Compound  Case  Theory  Remark  Thermochemical threshold energy at 0 K [eV]
gas-phase dissociative ionization e⁻ + Co(CO)2(NO)(PMe3) → Co(CO)2(NO)⁺ + PMe3 + 2 e⁻  -  ωB97M-V//ωB97X-D3(BJ)  not checked against measurements; far from the other functionals; spin-contaminated  8.84
gas-phase dissociative electron attachment e⁻ + BMe2(hfac) → BMe(hfac) + CH3⁻  hfac: hexafluoroacetylacetonato  PBE0-D3(BJ)//ωB97X-D3(BJ)  not checked against measurements  1.64
gas-phase dissociative ionization e⁻ + SnMe3(NiPr2) → SnMe2(NiPr2) + CH3⁺ + 2 e⁻  -  PBE0-D3(BJ)//ωB97X-D3(BJ)  not checked against measurements  12.70
gas-phase ion-pair formation e⁻ + SeH(NHtBu) → Se(NHtBu)⁺ + H⁻ + e⁻  -  r²SCAN-D4//ωB97X-D3(BJ)  not checked against measurements  9.70
the gas-phase dissociative electron attachment e⁻ + Ti(NCO)(NMe2)3 → Ti(NMe2)3⁻ + NCO  -  B2GP-PLYP-D3(BJ)//ωB97X-D3(BJ)  not checked against measurements; a ground state's spin is unsure  5.37